DFT results

Q: What does vdW-DF2 give for Sb substituting for Si (4-fold site) in ScPt2Si2 (space group P4/nmm) (1 in 16) (remark: doubtful: it includes the strain energy of another functional's geometry)?
A: The substitution energy E_sub is 1.71 eV.

Task: estimate the optPBE-vdW result for aluminum substituting for indium in HfPd₂In (space group No. 123) (under +1.6% of biaxial strain in the (001) plane (on the ordered crystal's own axes), 1 in 8) (remark: doubtful: it includes the strain energy of another functional's geometry).
Answer: substitution energy E_sub -0.16 eV